First-principles data

compound & space group & case & functional & DMFT band gap in the paramagnetic phase [eV] & largest dynamically screened local magnetic moment along a single axis in the paramagnetic phase (DMFT) [Bohr magnetons] & largest unscreened (instantaneous) local moment along one axis within DMFT [Bohr magnetons] \\
\hline
Ba2MnTcO6 & Fm-3m & double counting: following, kelvin: 600 & PBEsol+DMFT at 600 K, paramagnetic & 0.0 & 4.8 & 4.78 \\